Calculated properties

crystal & symmetry & theory & remark & magnetic moment per atom [μB/atom] \\
\hline
monoclinic Cu2SiS3 & - & DFT (r2SCAN) & - & 0.00 \\
Rb2FeF4 & I4/mmm & hybrid DFT (HSE06) & - & 0.00 \\
Mn4Al11 & P-1 & DFT (r2SCAN) & - & 0.15 \\
LuIr2 & Fd-3m & DFT (r2SCAN) & - & 0.00 \\
marcasite-type RuSb2 & Pnnm & DFT (r2SCAN) & - & 0.00 \\
InAlSb2 & I-42d & hybrid DFT (HSE06) & - & 0.00 \\
Ba6Mo3O14 & P3 & r2SCANh & - & 0.00 \\
NaCo2(SeO4)2(OH)·H2O & Cm & r2SCAN+rVV10 & - & 0.00 \\
CsPd2Sb & P63/mmc & r2SCAN+rVV10 & - & 0.00 \\
InSiTe3 & R-3 & r2SCAN+rVV10 & - & 0.00 \\
PtGeSe & Pca21 & r2SCAN+rVV10 & - & 0.00 \\
La3BiTe2 & P-3m1 & DFT (r2SCAN) & - & 0.00 \\
Ag2MgGeSe4 & Pc & r2SCANh & - & 0.00 \\
cubic Laves phase LuAl2 & Fd-3m & DFT (r2SCAN) & - & 0.00 \\
Na2Zn2Si2O7 & Ama2 & DFT (r2SCAN) & - & 0.00 \\
LaSc3Te6 & C2 & hybrid DFT (HSE06) & - & 0.00 \\
germanium disulphide & P42/nmc & r2SCAN+D4 & - & 0.00 \\
CdIn2GeN4 & Pmn21 & r2SCAN+rVV10 & - & 0.00 \\
Ca6HfO8 & Fm-3m & r2SCAN+rVV10 & - & 0.00 \\
LiBeSb & P63mc & DFT (r2SCAN) & - & 0.00 \\
Zr2Ir & I4/mcm & DFT (r2SCAN) & - & 0.00 \\
Zr2Nb2C3 & R-3m & DFT (r2SCAN) & - & 0.00 \\
MgAu2 & Pnma & r2SCAN+rVV10 & - & 0.00 \\
praseodymium disilicide & I41/amd & DFT (r2SCAN) & 4f moments left out & 0.00 \\